{"formula": "FeCo5Ni12", "sg": "Cmmm", "xc": "r2SCAN+rVV10", "remark": "doubtful: it includes the strain energy of another functional's geometry", "enthalpy of formation [eV per atom]": -0.03}